Simulation summary

## AlGe2Sb (#122), ε_biax = -0.8% in the (001) plane
LAK results
calculated smallest direct gap: 0.588 eV